| Crystal | Space group | Case | Theory | Remark | me* [m0] |
|---|---|---|---|---|---|
| trigonal TiSiC2 | No. 156 | - | PBE | doubtful | 0.26 |
| monoclinic Hf2SnS6 | No. 12 | 2D form, number of layers: 1 | PW91 | - | 0.46 |
| PtSeTe | - | sheet | PBE | - | 0.94 |
| monoclinic ordered GaP0.4As0.6 | No. 8 | - | PBEsol | - | 0.06 |